DFT results

DFT (PBEsol) gives the (010) surface of MgZn2O3 (magnesium zinc oxide) (Imm2, No. 44) (14.5 Å thick) a mean nearest-neighbour (NN) spacing of 1.939 Å, a slab thickness between the outermost nuclei of 12.85 Å and a separation of the closest pair of atoms of 1.853 Å.
PBE+D3(BJ) gives a freestanding sheet of Sb2SeTe2 (R3m, No. 160) (layer count 2) a mean nearest-neighbour (NN) spacing of 2.967 Å, a geometric thickness (center to center of the outermost atoms) of 16.87 Å and an average spacing between adjacent layers of 9.632 Å.
DFT (PBE) predicts that the (100) surface of Ba3SrBi2 intermetallic (Immm, No. 71) (5.3 Å thick) has a mean nearest-neighbour (NN) spacing of 3.491 Å, a slab thickness between the outermost nuclei of 4.391 Å and a separation of the closest pair of atoms of 3.443 Å.
DFT (PBEsol) predicts that the (11-20) surface of Pb2SSe (R-3m, No. 166) (4.2 Å thick) has a mean nearest-neighbour (NN) spacing of 2.724 Å, a slab thickness between the outermost nuclei of 1.994 Å and a separation of the closest pair of atoms of 2.693 Å.